First-principles data

crystal  system  method  remark  result
amorphous SiO2 network  reaction Si-O + CH3OH → Si-OCH3 + H-O of one molecule with one Si-O bond, a single typical 1.63 Å bond between the attacked Si (bound to 4 O) and the leaving O (bound to 2 Si, bond angle 126°)  r²SCAN on r²SCAN+rVV10 geometries  barely checked against measurements; a learned potential made the glass; probably about 0.2 eV too low, to judge by coupled cluster on molecules; the highest of 2 saddles  transition-state energy (relative to the free gas and the empty glass) 1.70 eV; activation barrier (from the molecule's lowest state beside the bond) 1.19 eV
clean In2O3(111) surface of the bixbyite phase  reaction In* + 3 Hhfac(g) → In vacancy holding 3 H + In(hfac)3(g) at a top In atom (originally bonded to 5 O), lateral cell area of 1.78 nm²  rev-vdW-DF2//r²SCAN+rVV10  r2SCAN+rVV10 missed its lab check on which materials etch  overall reaction energy per atom removed -1.09 eV